Computed values

crystal, symmetry, case, functional, remark, "E_f(q = +1, E_F = E_VBM) [eV]"
Mg2Mo3O8, "P6_3mc, hexagonal", "H interstitial defect, at the chemical potential limit most favorable to the defect", r2SCAN with HSE06 band edges, further charges may be stable, -0.89